Compound, Symmetry, System, Functional, Remark, Surface energy γ [J m-2]
Co2AlGe, "P-6m2, #187", (20-21) surface plane, r2SCAN meta-GGA, -, 1.38
V3CoNi2Si3, "Pnma, #62", (011) surface plane, r2SCAN meta-GGA, -, 2.50
BiPt3O4, "Pm-3n, #223", (221) surface plane, DFT (PBEsol), -, 0.41
TiW7, P4/mmm, (201) surface, r2SCAN meta-GGA, -, 3.70
HgReCl6, "R-3, #148", (11-23) surface plane, r2SCAN+rVV10, -, 0.32
MgB10H8, C2/c, (110) surface, r2SCAN meta-GGA, -, 0.43
V2P, "Amm2, #38", (001) surface plane, r2SCAN meta-GGA, -, 2.21
Y3Ni2Al3O12, "R-3, #148", (11-20) surface plane, r2SCAN meta-GGA, -, 1.59
AlSi3C3N, P3m1, (10-13) surface, r2SCAN meta-GGA, may be polar, 3.38
antiperovskite Rb3AuO, -, (310) surface plane, r2SCAN meta-GGA, -, 0.25
ZnWO4, "P2/c, #13", (010) surface plane, r2SCAN meta-GGA, -, 0.47
Hf2TaFe8Al, "P-4m2, #115", (102) surface plane, r2SCAN meta-GGA, -, 2.64
La11CoNiSb10Te, "P1, #1", (110) surface plane, r2SCAN meta-GGA, -, 0.79
AgCuCdGeSe4, "I-4, #82", (001) surface plane, r2SCAN+rVV10, -, 0.56
HfNbMn3Ga, "P63mc, #186", (10-11) surface plane, r2SCAN meta-GGA, -, 2.26
Cu3Ga3Al2P2Se6, "I-43m, #217", (211) surface plane, r2SCAN+rVV10, may be polar, 0.92